At the HSE level, an N atom (bonded to 3 Si at 1.69 to 1.83 Å; 2.6 Å from the defect's centre; 5.1 Å into the amorphous Si3N4 from the interface at the Ga face (0001) of GaN) at an N dangling bond (backed by two Si) (charge 0; spin moment 1 μB; 3.3 Å into the amorphous Si3N4 from the interface at the Ga face (0001) of GaN) in a stack of Si3N4 on polar GaN surfaces (remark: one small model of the interface) shows a q_N (IAO, ground state) of -1.08 e.
At the HSE level, an N atom (bonded to 1 H at 1.03 Å and 3 Si at 1.79 to 1.90 Å; bonded to the added H; 0.5 Å into the amorphous Si4O5N2 from the interface) at a regular Si-Si bond with added 2 H (charge +2; 0.6 Å into the Si from the interface) in a stack of (001)Si/Si4O5N2 structure (remark: one small model of the interface) shows a q_N (IAO, ground state) of -0.95 e.